According to HSE06, Ga4AlP2As3 (space group R3m) (+1.5% biaxial strain in the (0001) plane) has a strain normal to the (0001) plane of -0.645 %. At the r2SCAN+rVV10 level, TaWSe3Te (space group P3m1) ((0001)-plane biaxial strain: -1.5%) shows a strain normal to the (0001) plane of 0.552 %. At the r2SCAN level, ZnNbF6 (space group P312) ((0001)-plane biaxial strain: +0.8%) shows a strain normal to the (0001) plane of -0.604 %. According to r2SCAN+D3(BJ), Hf3S3Se2Te (space group P3m1) ((0001)-plane biaxial strain: +1.5%) has a strain normal to the (0001) plane of -0.719 %.